{"formula": "gaseous CaO", "case": "name: calcium monoxide", "xc": "ωB97M-V//ωB97X-D3(BJ)", "Ca 4s share of the extra electron's orbital in the relaxed anion [%]": 63, "share of the extra electron's orbital in the relaxed anion that lies outside the free atoms' occupied shells [%]": 32, "root-mean-square radius of the extra electron's orbital in the relaxed anion [Å]": 3.2}
{"formula": "gaseous Ca(allyl)", "case": "name: (allyl)calcium", "xc": "ωB97M-V//ωB97X-D3(BJ)", "Ca 4s share of the extra electron's orbital in the relaxed anion [%]": 86, "share of the extra electron's orbital in the relaxed anion that lies outside the free atoms' occupied shells [%]": 10, "root-mean-square radius of the extra electron's orbital in the relaxed anion [Å]": 2.9}
{"formula": "gaseous Ca(OH)2", "case": "name: dihydroxocalcium", "xc": "ωB97M-V//ωB97X-D3(BJ)", "Ca 4s share of the extra electron's orbital in the relaxed anion [%]": 57, "share of the extra electron's orbital in the relaxed anion that lies outside the free atoms' occupied shells [%]": 41, "root-mean-square radius of the extra electron's orbital in the relaxed anion [Å]": 3.7}
{"formula": "gaseous CaBr2", "case": "name: calcium dibromide", "xc": "ωB97M-V//ωB97X-D3(BJ)", "Ca 4s share of the extra electron's orbital in the relaxed anion [%]": 68, "Br 4p share of the extra electron's orbital in the relaxed anion [%]": 5, "share of the extra electron's orbital in the relaxed anion that lies outside the free atoms' occupied shells [%]": 24, "root-mean-square radius of the extra electron's orbital in the relaxed anion [Å]": 2.7}